First-principles data

HfRuNiSi2 (space group I-4m2, No. 119), (100) facet, 5.7 Å film by hybrid DFT (HSE06) (remark: doubtful: it includes the strain energy of another functional's geometry) => surface energy per unit area 2.5 J/m²
YIr2Si2 (space group Cmme, No. 67), Zr-on-Y substitution, 1 in 6 by DFT (r2SCAN) => density of states N(E) averaged over approximately EF ± 0.4 eV 0.415 states/eV per atom
SrCaAuZn3 (space group Cm, No. 8) by DFT (PBEsol) => density of states N(E) averaged over approximately EF ± 0.4 eV 0.573 states/eV per atom
BaCF (space group C2/m, No. 12), B-on-C substitution, 1 in 8 by DFT (PBEsol) (remark: doubtful: the cell isn't fully relaxed) => net magnetic moment of the simulation cell (spin only) 1 Bohr magnetons, largest atomic spin magnetic moment 0.173 Bohr magnetons
Nb4AlSiC2 (space group P-6m2, No. 187) by hybrid DFT (HSE06) => density of states N(E) averaged over approximately EF ± 0.4 eV 0.286 states/eV per atom
Sc3RhGaAl2Sn2 (space group Amm2, No. 38) by DFT (PBEsol) (remark: without LO-TO splitting) => highest optical phonon frequency at Γ 350 cm⁻¹
Pd5Ni (space group P4/mmm, No. 123), (101) facet, 10.6 Å film by DFT (PBEsol) => computed VBM–CBM gap 0.0 eV
TaW3SSe7 (space group Cm), neutral Se vacancy (site 3 of 7), 24-atom cell, from the pure elements by rVV10 => formation energy E_f 2.3 eV